DFT results

formula; symmetry; case; theory; remark; direction-averaged hole mass m_h (harmonic mean) [m₀]
Hf4SSe7; P3m1; -; rev-vdW-DF2; -; 0.256
karrooite (MgTi2O5); -; -; r2SCAN; -; 1.077
Sc4InN5; C2/m; -; WC; -; 0.490
PdS2; -; sheet; WC; doubtful; 2.515